SiF adsorbed on Si-terminated C54-TiSi2(111) precovered with 17.6 Si per nm², 1.36 nm² cell | rev-vdW-DF2 (remark: the surface itself rearranges; the layer rearranges into a lower form than its reference; the layer has a lower arrangement that the search missed; the search may have missed a lower arrangement of the layer) | shortest Si-Si bond length at the adsorbate/surface interface 2.34 Å | intra-adsorbate F–Si bond length 1.62 Å